DFT results

Formula	Theory	Remark	Surface reaction energy ΔE, each adsorbate in its own cell [eV]
elementary step CH2CHCHCH2* + O* → CH2CHCCH2* + OH* on Mo(110)	optB88-vdW//rev-vdW-DF2	not checked against measurements	0.57
surface reaction CH3C(CH)C(CH)CH3_ads → CH3C(C)C(CH)CH3_ads + H_ads on single-crystal Ru(10-11)	rev-vdW-DF2	not checked against measurements	-0.65